{"compound": "ordered Hf0.5Zr0.5O2", "space_group": "Pc", "system": "silver substitutional on hafnium (Ag_Hf), spin magnetic moments of 0 and 1 μB in charge states -1 and -2, respectively", "method": "r2SCAN", "remark": "the host also self-traps holes; such barriers missed their lab check, and real ones can be far lower", "hole capture barrier E_b (classical, CCD, initial charge state q = -2) [eV]": 0.10, "Marcus barrier for hole capture in charge state -2 [eV]": 0.05}
{"compound": "bixbyite indium(III) oxide", "space_group": "Ia-3", "system": "nitrogen-vacancy pair (N_O–V_In), 6-fold O-coordinated In site, mean distance 2.19 Å, total magnetic moment 1 μB for q = +3 and 0 μB for q = +2", "method": "r2SCAN", "remark": "it has rearranged away from the named sites; one charge is never the lowest (negative U); the same atoms are lower as another defect; one charge would lose its carrier to a band; the host also self-traps holes; such barriers missed their lab check, and real ones can be far lower", "hole capture barrier E_b (classical, CCD, initial charge state q = +2) [eV]": 0.36}
{"compound": "aluminum nitride", "system": "aluminum self-interstitial (Al_i), overall spin moment 1 μB when the defect charge is 0, 0 μB when it is -1, metastable arrangement when it is 0", "method": "DD-r²SCAN", "remark": "such barriers missed their lab check, and real ones can be far lower", "classical electron-capture energy barrier from the crossing of the configuration-coordinate curves, initial charge 0 [eV]": 0.00, "Marcus activation energy for electron capture by the defect in charge state 0 [eV]": 0.00}
{"compound": "gallium(III) nitride", "system": "lithium-magnesium pair (Li_Ga–Mg_Ga), overall spin moment 1 μB when the defect charge is 0, 2 μB when it is -1, metastable arrangement when it is -1", "method": "HISS", "remark": "a lower electronic state was found; such barriers missed their lab check, and real ones can be far lower", "classical electron-capture energy barrier from the crossing of the configuration-coordinate curves, initial charge 0 [eV]": 0.02, "Marcus activation energy for electron capture by the defect in charge state 0 [eV]": 0.02, "Marcus barrier for hole capture in charge state -1 [eV]": 0.95}
{"compound": "beta-gallium(III) oxide", "system": "zirconium-vacancy pair (Zr_Ga–V_Ga), at Ga sites with 4 O neighbors (average 1.84 Å) and 4 O neighbors (average 1.84 Å), spin moment 2 μB in the +2 charge state and 1 μB in the +1 charge state", "method": "HISS", "remark": "the same atoms are lower as another defect; one charge is never the lowest (negative U); the pair isn't bound at some charges; the carrier changes its orbital on the way; one vibration describes it poorly; the host also self-traps holes; from an extrapolated curve; such barriers missed their lab check, and real ones can be far lower", "hole capture barrier E_b (classical, CCD, initial charge state q = +1) [eV]": 0.01}
{"compound": "β-silicon nitride", "system": "hydrogen-hydrogen pair (H_i–H_i), spin magnetic moments of 0 and 1 μB in charge states +2 and +1, respectively", "method": "HISS", "remark": "one charge is never the lowest (negative U); the pair isn't bound at some charges; one vibration describes it poorly; from an extrapolated curve; such barriers missed their lab check, and real ones can be far lower", "classical electron-capture energy barrier from the crossing of the configuration-coordinate curves, initial charge +2 [eV]": 0.01, "Marcus activation energy for electron capture by the defect in charge state +2 [eV]": 0.14, "Marcus barrier for hole capture in charge state +1 [eV]": 0.05}
{"compound": "baddeleyite-type hafnia", "system": "fluorine-titanium pair (F_O–Ti_Hf), 3-fold Hf-coordinated O site, mean distance 2.08 Å, total magnetic moment 1 μB for q = 0 and 2 μB for q = -1", "method": "DD-r²SCAN", "remark": "from an extrapolated curve; such barriers missed their lab check, and real ones can be far lower", "classical electron-capture energy barrier from the crossing of the configuration-coordinate curves, initial charge 0 [eV]": 0.03}
{"compound": "α-quartz SiO2", "space_group": "P3221", "system": "F on O's site next to a vacancy of O, net spin 1 μB at charge +2 and 0 μB at charge +1, in a metastable form at charge +2", "method": "DD-r²SCAN", "remark": "one charge is never the lowest (negative U); the pair isn't bound at some charges; such barriers missed their lab check, and real ones can be far lower", "hole capture barrier E_b (classical, CCD, initial charge state q = +1) [eV]": 0.03, "Marcus barrier for hole capture in charge state +1 [eV]": 0.09}